Computed values

DFT-r2SCAN gives the B-N pair (B(Ga)–Nᵢ) in GaN (gallium(III) nitride) (in the q = +3 charge state) a QTAIM charge of a single N atom 0.7 Å away from the defect centre of -0.49 e, a mean net Bader charge of 2 nitrogen atoms located 1.8 Å from the center of the defect (algebraically lower of 2 site types there) of -1.84 e, a mean net Bader charge of 2 nitrogen atoms located 1.8 Å from the center of the defect (algebraically higher of 2 site types there) of -0.81 e, a mean Bader charge per atom for 2 Ga atoms lying 3.1 Å from the defect center of 1.63 e, a mean Bader charge per atom for 2 Ga atoms lying 3.2 Å from the defect center of 1.57 e and a mean Bader charge per atom for 6 Ga atoms lying 3.3 Å from the defect center of 1.62 e.